DFT results

## WC (space group P6<sub>3</sub>mc), at the lattice parameters of WN
PBE results
calculated bandgap: 0.0 eV
experimental value: unstrained WC (P-6m2): band gap = 0 eV (a metal, no gap)